triclinic Ba2Zn7F18 in #2
functional: r²SCAN
rms displacement of F along the a axis at 298 K: 0.108 angstrom
root-mean-square displacement of fluorine atoms along b at 298 K: 0.110 angstrom
root-mean-square displacement of fluorine along the c axis at 298 K: 0.109 angstrom

rhombohedral CaBi(BO3)2 in #148
functional: r²SCAN
average phonon frequency of the Ca atoms: 214 cm-1
average phonon frequency of the Bi atoms: 116 cm-1
average phonon frequency of the B atoms: 862 cm-1
average phonon frequency of the O atoms: 449 cm-1

monoclinic TlZnPO4 in #4
functional: r²SCAN
remark: signs depend on the cell's orientation
piezoelectric strain constant d14: 2.2 pC/N
piezoelectric strain constant d16: -9.9 pC/N
piezoelectric strain constant d21: 5.9 pC/N
piezoelectric strain constant d22: 7.1 pC/N
piezoelectric strain constant d23: -10.7 pC/N
piezoelectric strain constant d25: -0.4 pC/N

triclinic CsSb2S4 in #2, at 300 K
functional: r2SCAN+rVV10
frequency below which phonons contribute 50% of κL in 100 nm grains: 30 cm-1
frequency below which phonons contribute 90% of κL in 100 nm grains: 112 cm-1

monoclinic CeB4O6(OH)2Cl in #9
functional: r2SCAN+U
remark: without LO-TO splitting
maximum zone-center phonon frequency (no LO-TO splitting): 3646 cm-1

rhombohedral KScSeS in #160
functional: r²SCAN
average on-site harmonic force constant for potassium: 41 N/m
average on-site harmonic force constant for scandium: 114 N/m
average on-site harmonic force constant for selenium: 100 N/m
average on-site harmonic force constant for sulfur: 96 N/m

monoclinic Sr2TiSnO6 in #12, p-type transport
functional: HSE06 + SOC
Seebeck coefficient S at T = 900 K and doping concentration 1e+18 cm⁻³: 834 μV/K
Seebeck coefficient S at T = 900 K and doping concentration 1e+19 cm⁻³: 636 μV/K
Seebeck coefficient S at T = 900 K and doping concentration 1e+20 cm⁻³: 438 μV/K
Seebeck coefficient S at T = 900 K and doping concentration 1e+21 cm⁻³: 244 μV/K

α-quartz GeO2 in #152, p-type transport
functional: HSE06 + SOC
remark: The holes are so heavy that they may hop rather than move in bands, which the calculation assumes
Seebeck coefficient S at T = 900 K and doping concentration 1e+18 cm⁻³: 914 μV/K
Seebeck coefficient S at T = 900 K and doping concentration 1e+19 cm⁻³: 716 μV/K
Seebeck coefficient S at T = 900 K and doping concentration 1e+20 cm⁻³: 517 μV/K
Seebeck coefficient S at T = 900 K and doping concentration 1e+21 cm⁻³: 319 μV/K

triclinic NiV2Te2O10 in #2
functional: r2SCAN+U
phonon free energy Fph(50 K): 71 meV per atom
phonon free energy Fph(100 K): 70 meV per atom
phonon free energy Fph(200 K): 61 meV per atom
phonon free energy Fph(298 K): 45 meV per atom
phonon free energy Fph(600 K): -38 meV per atom
phonon free energy Fph(1000 K): -203 meV per atom

tetragonal Sr10FeRu4O20 in #87
functional: r2SCAN+U
rms vibrational amplitude of strontium along a single axis at T = 298 K: 0.081 angstrom
rms vibrational amplitude of iron along a single axis at T = 298 K: 0.063 angstrom
rms vibrational amplitude of ruthenium along a single axis at T = 298 K: 0.053 angstrom
rms vibrational amplitude of oxygen along a single axis at T = 298 K: 0.095 angstrom

CaNb2F12 in C2
functional: r2SCAN+rVV10 and r2SCAN
max. thickness-shear k²: 1.7 %
maximum clamped-film piezoelectric constant e31,f: 0.16 C m⁻²
largest piezoelectric energy harvesting (PEH) figure of merit: 0.48 GPa

KY3F10 in Fm-3m
functional: r²SCAN
ω_max: 556 cm-1
highest LO phonon frequency at Γ: 556 cm-1
phonon band center: 252 cm-1
Debye temperature θD from the average phonon frequency: 484 K
maximum phonon gap: 60 cm-1
ZPE: 46.9 meV per atom